DFT results

We ran r2SCAN meta-GGA on rhombohedral GaScO3 (space group R-3, no. 148) and found that its shear elastic modulus is 87.4 GPa, its E is 230 GPa, its Poisson ratio (ν) is 0.32, its D_calc is 5.08 g/cm^3, its bulk modulus (K) is 208 GPa and its universal anisotropy factor AU is 0.65.

We ran r2SCAN meta-GGA on cubic IrCoP (space group F-43m, no. 216) and found that its shear elastic modulus is 103 GPa, its E is 274 GPa, its Poisson ratio (ν) is 0.33, its D_calc is 12.2 g/cm^3, its bulk modulus (K) is 270 GPa and its universal anisotropy factor AU is 1.3.